Simulation summary

crystal & space group & case & method & remark & result \\
\hline
Cs2PbBr2At2 & I4/mmm & at 1.5 GPa & DFT (r2SCAN) & - & lowest q = 0 optical phonon frequency ν$_{opt}$ (minus sign if imaginary) 21.92 cm-1; ⟨ε$_{∞}$⟩ 4.141 \\
I$_{8}$BrCl$_{3}$ & P1 & -2.25% biaxial strain in the (100) plane, other dimensions held & mTASK & - & calculated E$_{g}$ 2.14 eV \\
CdHg3S4 & R3m & at 0.5 GPa & DFT (PBEsol) & - & volume per atom 25.0 Å³/atom \\
zinc tin oxide (Zn$_{6}$SnO$_{8}$) & Fm-3m & - & DFT (r2SCAN) & - & ε(0) 20.5 \\
Ti-Cu compound TiCu$_{3}$ & Pm-3m & - & hybrid DFT (HSE06) & doubtful; without LO-TO splitting & highest phonon wavenumber at q = 0 (without LO–TO splitting) 235 cm-1 \\
ordered Zr$_{0.25}$Ti$_{0.75}$C & I4/mmm & - & DFT (r2SCAN) & - & 300 K lattice-scattering resistivity in the basal plane 19.27 micro-ohm cm; phonon resistivity ρ$_{ph}$ parallel to c at room temperature 16.61 micro-ohm cm; dimensionless electron–phonon coupling λ$_{el}$-ph 0.232; electron mean free path at room temperature 17.27 nm \\
breithauptite (NiSb) & - & - & optB88-vdW & - & near-Fermi-level density of states (DOS, window half-width ≈ 0.2 eV) 0.569 states/eV per atom; average band velocity magnitude at E$_{F}$ 6.281 10⁵ m/s \\
Sc3Ru2Zn & P4/mmm & - & optPBE-vdW & - & volume per atom 17.4 Å³/atom \\